Calculated properties

* wurtzite GaN (P63mc), interstitial Rh, charge +1, spin 1, about C3v symmetry, nucleus: Rh with 6 N at 2.22 to 2.43 Å and 6 Ga at 2.29 to 2.61 Å, part of the defect and with the most spin: HSE06 (remark: transition-metal guests' couplings missed their lab check; the orbital term is left out, and may be large) isotropic ¹⁰³Rh hyperfine coupling a 57.7 MHz, axial ¹⁰³Rh hyperfine coupling b (A∥ = a + 2b) 2.17 MHz